First-principles data

formula, case, functional, remark, "d_min(Ir–Si), adsorbate Ir to surface Si [angstrom]"
atomic Ir on Si-terminated IrSi(011) (b < a < c setting) with 15.3 Si per nm² preadsorbed, 1.57 nm² surface supercell, rev-vdW-DF2, the surface itself rearranges; an adsorbed state may be short-lived; the layer is metastable, 2.33